First-principles data

Task: estimate the harmonic transition-state theory on rev-vdW-DF2 result for the dissociation of adsorbed CH<sub>3</sub>CO into adsorbed CH<sub>3</sub>C and O on Rh(100) (remark: this method missed its lab check on barriers).
Answer: log10 of the forward rate constant in s⁻¹ at 200 °C 3.1, log10 of the forward rate constant in s⁻¹ at 300 °C 4.9, log10 of the forward rate constant in s⁻¹ at 400 °C 6.1 and base-10 logarithm of the per-site reverse rate constant in s⁻¹ at 300 °C and unit coverages 2.7

Task: estimate the harmonic transition-state theory on r2SCAN+rVV10//rev-vdW-DF2 result for conversion of the ring species cyclo[CCHCH(O)CHCH]* to cyclo[CCCHCH(O)CH]* with release of H* onto Ir(100) (remark: the same calculation in rev-vdW-DF2 missed its lab check on barriers).
Answer: log10 of the forward rate constant in s⁻¹ at 200 °C 9.2, log10 of the forward rate constant in s⁻¹ at 300 °C 9.9, log10 of the forward rate constant in s⁻¹ at 400 °C 10.4 and base-10 logarithm of the per-site reverse rate constant in s⁻¹ at 300 °C and unit coverages 7.6